Calculated properties

* missing O atom near the interface of amorphous SiO$_2$ with amorphous InGaZnO$_4$, 1.6 Å into the a-SiO$_2$ from interface 1: HISS (remark: one site in one model; one charge is only metastable; a nearby site is lower; a lower state of another sort isn't counted; the same calculation in HSE06 missed its lab check) transition level above valence band of amorphous InGaZnO4 (+2/+1) 5.76 eV